Simulation summary

the (HF)2(HCl)3 system under study was studied in counterpoise-corrected MP2/CBS with CCSD(T) correction for pairs, where its relative many-body contribution to the interaction energy equals 37.9 % and its BE of the weakest-bound monomer equals 30.9 kJ/mol.
the (HF)2(HBr)2(H2O) system under study was studied in counterpoise-corrected MP2/CBS with CCSD(T) correction for pairs, where its relative many-body contribution to the interaction energy equals 37.3 % and its BE of the weakest-bound monomer equals 18.5 kJ/mol.